Computed values

formula	space group	case	functional	remark	average nearest-neighbor outward relaxation at the defect site [Å]
GaAl₃N₂As₂	Pm	neutral Ga-site vacancy, 32-atom simulation cell	r²SCAN	doubtful: the result may have an error that comes from the set-up or the analysis	0.458